Computed values

Within vdW-DF-C09, Cu-site Sc in CaCuO₂ (space group P4/mmm, No. 123) (1 in every 8 substituted) is found to have a density of electronic states g(E) within roughly 0.4 eV on either side of the Fermi level of 0.153 states/eV per atom.